Q: What does PBEsol on HSE06 geometries give for O on C's site next to a vacancy of C in 3C-SiC [F-43m] (3C polytype, charge +1, spin 1/2, about Cs symmetry, nucleus: Si with 4 C at 1.88 to 1.89 Å, 3.05 Å from the atom with the most spin, mean of 2 alike)?
A: The atomic spin population (Voronoi partitioning) is 0.013 electrons.